PBEsol on HSE06 geometries predicts that hydrogen in an interstitial position paired with a silicon vacancy (Hᵢ–V_Si) in 4H-silicon carbide (P6₃mc) (4H polytype, charge -2, spin 1/2, on the quasi-cubic site of Si, about C1 symmetry, nucleus: C with 3 Si at 1.83 to 1.84 Å, with the most spin) has an isotropic ¹³C hyperfine coupling a of 76.5 MHz, an axial ¹³C hyperfine coupling b (A∥ = a + 2b) of 46.7 MHz and a net spin on the atom (in its Voronoi cell) of 0.529 electrons.